Task: estimate the HSE06-D3(BJ)//r²SCAN+rVV10 result for the reaction ZrH3* + F* → ZrH3F(g) at the added Zr atom (originally bonded to 6 F) on β-ZrF₄(100) with one added ZrF₄ unit (1.54 nm² surface cell) (remark: not checked against measurements).
Answer: energy change on desorption of the etch product 2.65 eV

Task: estimate the rev-vdW-DF2//r²SCAN+rVV10 result for the reaction Zn(N2H4)* + 2 F* → Zn vacancy + ZnF2(N2H4)(g) at a top Zn atom (originally bonded to 5 F) on ZnF2(110) (1.65 nm² cell) (remark: not checked against measurements).
Answer: energy change on desorption of the etch product 4.25 eV

Task: estimate the ωB97M-V//r²SCAN+rVV10 result for the reaction Ga(OCH3)* + 2 F* → Ga vacancy + GaF2(OCH3)(g) at a top Ga atom (originally bonded to 6 F) on GaF3(01-12) at its sixfold site (2.01 nm² cell) (remark: not checked against measurements; a state may be metastable).
Answer: energy change on desorption of the etch product 4.87 eV

Task: estimate the r²SCAN+rVV10 result for the reaction Hf(Me2amd)* + 3 F* → Hf vacancy + HfF3(Me2amd)(g) (Me2amd = N,N'-dimethylacetamidinate) at a top Hf atom (originally bonded to 6 F) on HfF4(-111) (1.78 nm² cell) (remark: not checked against measurements).
Answer: energy change on desorption of the etch product 3.74 eV

Task: estimate the ωB97M-V//r²SCAN+rVV10 result for the reaction AlCl3(DME)* + 3 H* (on O) → Al vacancy holding 3 H + AlCl3(DME)(g) (DME = 1,2-dimethoxyethane) at a top Al atom (originally bonded to 3 O) on adsorbate-free α-Al₂O₃(0001) (1.37 nm² surface cell) (remark: not checked against measurements; a state may be metastable).
Answer: energy change on desorption of the etch product 3.65 eV

Q: What does r²SCAN+rVV10 give for the reaction La(Me2amd)3* → La vacancy + La(Me2amd)3(g) (Me2amd = N,N'-dimethylacetamidinate) at a top La atom (originally bonded to 8 Cl) on (101̄0) surface of LaCl₃ (1.96 nm² surface cell) (remark: not checked against measurements; a state may be metastable)?
A: The energy change on desorption of the etch product is 4.18 eV.

Q: What does r²SCAN+rVV10 give for the reaction Fe(hfac)3* + 3 H* (on O) → Fe vacancy holding 3 H + Fe(hfac)3(g) at a top Fe atom (originally bonded to 5 O) on adsorbate-free α-Fe₂O₃(011̄2) (1.35 nm² surface cell) (remark: not checked against measurements; a state may be metastable; another spin state is close in energy; crowded by its periodic images)?
A: The energy change on desorption of the etch product is 3.73 eV.

Task: estimate the r²SCAN+rVV10 result for the reaction In(N2H4)2* + 3 F* → In vacancy + InF3(N2H4)2(g) at a top In atom (originally bonded to 3 O and 3 F) on surface-fluorinated bixbyite In₂O₃(111) (F coverage: 3.4 atoms/nm²) (1.78 nm² surface cell) (remark: not checked against measurements; a state may be metastable).
Answer: energy change on desorption of the etch product 4.44 eV

Q: What does rev-vdW-DF2//r²SCAN+rVV10 give for the reaction Zr(OiPr)4* + 4 H* (on O) → Zr vacancy holding 4 H + Zr(OiPr)4(g) at a top Zr atom (originally bonded to 6 O) on unmodified (1̄11) face of monoclinic-phase ZrO₂ (1.33 nm² surface cell) (remark: not checked against measurements; a state may be metastable; the last uptake includes an O atom's return to its site)?
A: The energy change on desorption of the etch product is 3.67 eV.

Q: What does RPBE//r²SCAN+rVV10 give for the reaction Cu(dmae)* + Cl* → Cu vacancy + CuCl(dmae)(g) (dmae = 2-dimethylaminoethoxide) at a top Cu atom (originally bonded to 4 Cl) on (001) surface of CuCl₂ (1.67 nm² surface cell) (remark: not checked against measurements; a lower magnetic state may exist; its electronic state is in doubt)?
A: The energy change on desorption of the etch product is 0.56 eV.

Task: estimate the rev-vdW-DF2//r²SCAN+rVV10 result for the reaction Al(PEt3)2* + 3 F* → AlF3(PEt3)2(g) at the added Al atom (originally bonded to 5 F) on α-AlF3(01-12) with one added AlF3 unit (1.92 nm² cell) (remark: not checked against measurements; a state may be metastable).
Answer: energy change on desorption of the etch product 3.29 eV

Task: estimate the ωB97M-V//r²SCAN+rVV10 result for the reaction Sc(dmae)3* → Sc vacancy + Sc(dmae)3(g) (dmae = 2-dimethylaminoethoxide) at a top Sc atom (originally bonded to 5 F) on ScF3(100) at its fivefold site (1.62 nm² cell) (remark: not checked against measurements; crowded by its periodic images; includes a rearrangement of the surface; the vacancy's form may be peculiar to r2SCAN+rVV10).
Answer: energy change on desorption of the etch product 7.08 eV

Q: What does r²SCAN+rVV10 give for the reaction Co(acac)2* → Co vacancy + Co(acac)2(g) at a top Co atom (originally bonded to 5 F) on CoF2(110) (1.25 nm² cell) (remark: not checked against measurements; another spin state is close in energy; crowded by its periodic images)?
A: The energy change on desorption of the etch product is 3.22 eV.

Q: What does ωB97M-V//r²SCAN+rVV10 give for the reaction Ni(NMe3)* + 2 Cl* → NiCl2(NMe3)(g) at the added Ni atom (originally bonded to 4 Cl) on NiCl₂(101̄4) with one added NiCl₂ unit (1.44 nm² surface cell) (remark: not checked against measurements)?
A: The energy change on desorption of the etch product is 2.10 eV.

Task: estimate the HSE06-D3(BJ)//r²SCAN+rVV10 result for the reaction MgCl2(N2H4)* + 2 H* (on O) → Mg vacancy holding 2 H + MgCl2(N2H4)(g) at a top Mg atom (originally bonded to 5 O) on adsorbate-free MgO(100) (1.41 nm² surface cell) (remark: not checked against measurements; a state may be metastable).
Answer: energy change on desorption of the etch product 3.50 eV

Q: What does ωB97M-V//r²SCAN+rVV10 give for the reaction Si(tfac)4* + 4 H* (on O) → Si vacancy holding 4 H + Si(tfac)4(g) (tfac = trifluoroacetylacetonate) at a top Si atom (originally bonded to 4 O) on amorphous SiO₂ containing 1.4 free OH per nm² (1.45 nm² surface cell) (remark: not checked against measurements; a state may be metastable; another Si also takes a fifth neighbour, which the equation doesn't show; crowded by its periodic images; one patch of a glass that a learned potential made; the site is in a strained three-membered ring; the surface is metastable, as it has a lower form)?
A: The energy change on desorption of the etch product is 2.45 eV.

Q: What does r²SCAN+rVV10 give for the reaction Mn(NMe3)2* + 2 Cl* → Mn vacancy + MnCl2(NMe3)2(g) at a top Mn atom (originally bonded to 5 Cl) on (101̄4) surface of MnCl₂ (1.58 nm² surface cell) (remark: not checked against measurements; a state may be metastable)?
A: The energy change on desorption of the etch product is 2.01 eV.

Task: estimate the rev-vdW-DF2//r²SCAN+rVV10 result for the reaction Sr(PEt3)* + 2 F* → Sr vacancy + SrF2(PEt3)(g) at a top Sr atom (originally bonded to 7 F) on (111) surface of SrF₂ (1.29 nm² surface cell) (remark: not checked against measurements).
Answer: energy change on desorption of the etch product 6.07 eV

Task: estimate the ωB97M-V//r²SCAN+rVV10 result for the reaction Zr(C2H5)4* → Zr vacancy + Zr(C2H5)4(g) at a top Zr atom (originally bonded to 6 F) on ZrF₄ in the amorphous phase (1.39 nm² surface cell) (remark: not checked against measurements; one site of one small amorphous model).
Answer: energy change on desorption of the etch product 2.35 eV

Q: What does HSE06-D3(BJ)//r²SCAN+rVV10 give for the reaction Pb(NMe2)* + F* → Pb vacancy + PbF(NMe2)(g) at a top Pb atom (originally bonded to 7 F) on β-PbF₂(111) slab (1.35 nm² surface cell) (remark: not checked against measurements; may include a rearrangement of the surface; the vacancy's form may be peculiar to r2SCAN+rVV10)?
A: The energy change on desorption of the etch product is 2.35 eV.

Q: What does r²SCAN+rVV10 give for the reaction Cu(acnac)2* + 2 H* (on O) → Cu vacancy holding 2 H + Cu(acnac)2(g) (acnac = 4-iminopent-2-en-2-olate) at a top Cu atom (originally bonded to 3 O) on adsorbate-free CuO(111) (1.39 nm² surface cell) (remark: not checked against measurements; a state may be metastable; another spin state is close in energy; includes a change of distant moments; its electronic state is in doubt; r2SCAN+rVV10 distorts this crystal's cell)?
A: The energy change on desorption of the etch product is 2.58 eV.

Q: What does RPBE//r²SCAN+rVV10 give for the reaction Sn(N2H4)* + 4 F* → Sn vacancy + SnF4(N2H4)(g) at a top Sn atom (originally bonded to 6 F) on (001) surface of SnF₄ (1.65 nm² surface cell) (remark: not checked against measurements)?
A: The energy change on desorption of the etch product is 1.97 eV.

Q: What does rev-vdW-DF2//r²SCAN+rVV10 give for the reaction Fe(hfac)* + 2 F* → Fe vacancy + FeF2(hfac)(g) at a top Fe atom (originally bonded to 5 F) on FeF3(01-12) at its fivefold site (1.33 nm² cell) (remark: not checked against measurements)?
A: The energy change on desorption of the etch product is 3.70 eV.

Q: What does ωB97M-V//r²SCAN+rVV10 give for the reaction Li(tfac)* → Li vacancy + Li(tfac)(g) (tfac = trifluoroacetylacetonate) at a top Li atom (originally bonded to 5 F) on (100) surface of LiF (1.18 nm² surface cell) (remark: not checked against measurements)?
A: The energy change on desorption of the etch product is 2.35 eV.